Computed values

Crystal & Symmetry & Method & rms vibrational amplitude of lithium along a single axis at 298 K with the HSE06 hybrid functional [angstrom] & Li phonon band center from HSE06 [1/cm] \\
\hline
orthorhombic Li2SiS3 & Cmc2_1 & harmonic phonons in HSE06 (as a correction to r2SCAN's) & 0.154 & 312 \\